Computed values

Crystal; Theory; Remark; Activation barrier from the adsorbed reactant [eV]
C₂H₅(a) → CH₃(a) + CH₂(a) on the nickel (111) surface; r²SCAN+rVV10//rev-vdW-DF2; the same calculation in rev-vdW-DF2 missed its lab check; 1.10